First-principles data

We ran r2SCAN on Bi2Sb3As3O12 (Pc) and found that its density is 5.92 g/cm³, its energy above competing phases is 15 meV/atom and its cohesive energy is 4.09 eV/atom. We ran PBEsol on Rh2SiSb (P21/m) and found that its density is 9.17 g/cm³, its energy above competing phases is 59 meV/atom and its states at Fermi level is 0.18 per eV per atom. When KSc5O2 (P-6m2) is calculated with r2SCAN, the density is 3.16 g/cm³, the energy above competing phases is 161 meV/atom, the cohesive energy is 4.78 eV/atom and the states at Fermi level is 0.30 per eV per atom. We ran r²SCAN+rVV10 on Ba2PaAs3 (C2/m) and found that its density is 6.37 g/cm³, its energy above competing phases is -84 meV/atom and its cohesive energy is 4.79 eV/atom. We ran r2SCAN on RbSc2Hf5N8 (P6_3/mmc) and found that its density is 9.75 g/cm³, its energy above competing phases is 15 meV/atom, its cohesive energy is 6.80 eV/atom and its states at Fermi level is 0.19 per eV per atom. When Tm3Al5O12 (Pm) is calculated with r2SCAN, the density is 7.16 g/cm³ and the energy above competing phases is 97 meV/atom. Measurements on Tm3Al5O12 (garnet, Ia-3d) find a density of 6.48 g/cm³. When Mn3Zn3B (Fd-3m) is calculated with r2SCAN, the density is 6.85 g/cm³, the energy above competing phases is 88 meV/atom, the cohesive energy is 3.01 eV/atom and the states at Fermi level is 0.38 per eV per atom. When CsTa8Si2Te8 (P422) is calculated with r²SCAN+rVV10, the density is 8.51 g/cm³, the energy above competing phases is -26 meV/atom, the cohesive energy is 5.77 eV/atom and the states at Fermi level is 0.13 per eV per atom. We ran r²SCAN+rVV10 on CsHf16C12Sb8 (P-3m1) and found that its density is 9.38 g/cm³, its energy above competing phases is -11 meV/atom, its cohesive energy is 6.95 eV/atom and its states at Fermi level is 0.19 per eV per atom. When Mg8Ag21Be3 (R3m) is calculated with r2SCAN, the density is 7.66 g/cm³, the energy above competing phases is 91 meV/atom, the cohesive energy is 2.70 eV/atom and the states at Fermi level is 0.26 per eV per atom. When CsBa3Ir6O19 (R3) is calculated with r2SCAN, the density is 7.80 g/cm³, the cohesive energy is 4.99 eV/atom and the states at Fermi level is 0.23 per eV per atom. We ran r2SCAN on CeNiGa (Pnma) and found that its density is 8.10 g/cm³, its energy above competing phases is 26 meV/atom, its cohesive energy is 4.40 eV/atom and its states at Fermi level is 1.18 per eV per atom. When Bi3SnTa3WO16 (P-1) is calculated with r2SCAN, the density is 8.63 g/cm³, the energy above competing phases is 11 meV/atom and the cohesive energy is 5.97 eV/atom. When Ti3BO (Pmn2_1) is calculated with r2SCAN, the density is 4.87 g/cm³, the energy above competing phases is 37 meV/atom, the cohesive energy is 6.13 eV/atom and the states at Fermi level is 0.33 per eV per atom. We ran r2SCAN on Ti3Re2C4 (R-3m) and found that its density is 9.74 g/cm³, its energy above competing phases is 70 meV/atom, its cohesive energy is 7.23 eV/atom and its states at Fermi level is 0.26 per eV per atom. We ran r2SCAN on ZnSiP2 (Pna2_1) and found that its density is 3.41 g/cm³, its energy above competing phases is 8 meV/atom and its cohesive energy is 3.63 eV/atom. When ZnSiP2 (I-42d) is measured, the density is 3.39 g/cm³ (X-ray). We ran r²SCAN+rVV10 on Ti2BCl2 (R-3m) and found that its density is 3.65 g/cm³, its energy above competing phases is 21 meV/atom, its cohesive energy is 5.25 eV/atom and its states at Fermi level is 0.28 per eV per atom. When Y2Ta2WGe4 (P2_1/c) is calculated with r2SCAN, the density is 10.27 g/cm³, the energy above competing phases is 17 meV/atom, the cohesive energy is 5.90 eV/atom and the states at Fermi level is 0.15 per eV per atom. When PbSc16Si15O56 (R-3m) is calculated with r2SCAN, the density is 4.54 g/cm³, the energy above competing phases is 95 meV/atom and the cohesive energy is 6.64 eV/atom. We ran r²SCAN+rVV10 on BaCaSi (Pnma) and found that its density is 3.49 g/cm³, its energy above competing phases is -39 meV/atom and its cohesive energy is 3.64 eV/atom. When BaDyCuTe3 (Cmcm) is calculated with r²SCAN+rVV10, the density is 6.72 g/cm³ and the energy above competing phases is -37 meV/atom. When Zr8C7Te2 (P-3m1) is calculated with r2SCAN, the density is 6.64 g/cm³, the energy above competing phases is 44 meV/atom, the cohesive energy is 7.05 eV/atom and the states at Fermi level is 0.21 per eV per atom. We ran r2SCAN on Ba3AgCdS3F3 (P-4m2) and found that its density is 5.26 g/cm³, its energy above competing phases is 12 meV/atom and its cohesive energy is 4.51 eV/atom. When Rb2AgVTe4 (Fddd) is calculated with r²SCAN+rVV10, the density is 4.89 g/cm³, the energy above competing phases is 37 meV/atom and the cohesive energy is 3.18 eV/atom. We ran r2SCAN on Be2GeSiN4 (I-42m) and found that its density is 4.16 g/cm³, its energy above competing phases is 7 meV/atom and its cohesive energy is 5.49 eV/atom. When TiV19O20 (P-1) is calculated with r²SCAN+U, the density is 5.46 g/cm³ and the energy above competing phases is 39 meV/atom. When Tl2SnAs2O6 (P-3m1) is calculated with r²SCAN+rVV10, the density is 7.04 g/cm³, the energy above competing phases is 17 meV/atom and the cohesive energy is 4.22 eV/atom. When BaMg4Te5 (P213) is calculated with r²SCAN+rVV10, the density is 4.16 g/cm³, the energy above competing phases is 59 meV/atom and the cohesive energy is 3.39 eV/atom. We ran r2SCAN on Mg3MnNi5 (P-3m1) and found that its density is 5.82 g/cm³, its energy above competing phases is 32 meV/atom, its cohesive energy is 3.67 eV/atom and its states at Fermi level is 0.65 per eV per atom. We ran r²SCAN+rVV10 on TlBiTe2 (R-3m) (no spin) and found that its density is 8.00 g/cm³ and its cohesive energy is 2.82 eV/atom. Measurements on TlBiTe2 (R-3m) find a density of 8.06 g/cm³. When HgSc2HfS6 (C2/m) is calculated with r2SCAN, the density is 4.36 g/cm³, the energy above competing phases is 27 meV/atom and the cohesive energy is 4.93 eV/atom. When Y2Pd6B (R-3m) is calculated with PBEsol, the density is 9.67 g/cm³, the energy above competing phases is -65 meV/atom and the states at Fermi level is 0.38 per eV per atom.